r2SCAN+D3(BJ) predicts that CdNa₆Cl₈ [Fm-3m, #225] has a mean electron mass of 0.51 electron masses.
GFN1-xTB (tight binding) predicts that a two-dimensional (2D) nanosheet of WSSe (+0.8% equibiaxial in-plane strain) has a mean electron mass of 0.41 electron masses.
PBE predicts that ZnCdTe₂ [P3m1, #156] has a mean electron mass of 0.07 electron masses.
PBEsol gives GeSi2O6 [C222] (+1% uniaxial strain along [010]) a mean electron mass of 0.54 electron masses.
PBE+D3(BJ) predicts that MoSeTe [P6₃mc, #186] has a mean electron mass of 0.49 electron masses.
LDA gives Ge₈SSe₇ [Cm, #8] a mean electron mass of 0.23 electron masses.
PBE predicts that Zr₂SrBaO₆ [Amm2, #38] (+1.12% shear, axes [100] and [010]) has a mean electron mass of 0.56 electron masses.
PBEsol predicts that ZrTi3O8 [C222] (+3% uniaxial strain along [001]) has a mean electron mass of 0.63 electron masses.